## free-standing SnO2(100) (α-PbO2-type parent phase, Pbcn, No. 60, thickness of 3 cation layers), indexed with a = 4.7 Å, b = 5.7 Å, c = 5.2 Å, no adsorbates
one-shot HSE06 on r2SCAN+rVV10 orbitals and geometries results
remark: this method missed its lab check; the k-mesh can miss a band edge
IP (bulk VBM, average of both sides): 9.80 eV

## isolated (110)-oriented GaN slab with 10 cation planes, cut from the F-43m zinc blende structure, 4.5 × 4.5 × 4.5 Å cell setting, 2×2 lateral supercell, uptake of 3 H2O per 57 Å² of each surface
one-shot HSE06 on r2SCAN+rVV10 orbitals and geometries results
remark: not checked against measurements; sensitive to the arrangement of H; the k-mesh can miss a band edge
mean IE of the two faces: 6.44 eV
electron affinity χ (two-surface average): 3.35 eV
calculated energy gap (counting any surface states): 3.1 eV

## free-standing (100) slab of polar orthorhombic (Pca21) ZrO2 with 6 cation layers, polar axis c, 1×2 cell, bare surfaces, 1 Ce substituting for Zr per 51 Å² cell, dopants in the second cation layer
one-shot HSE06 on r2SCAN+rVV10 orbitals and geometries results
remark: not checked against measurements; the k-mesh can miss a band edge
ionization energy of the surface near the dopants: 8.29 eV
ionization potential on the side away from the dopants: 8.34 eV
electron affinity (E_vac − E_C), near-dopant face: 3.59 eV
electron affinity (EA) at the face farther from the dopants: 3.64 eV
calculated energy gap (counting any surface states): 4.7 eV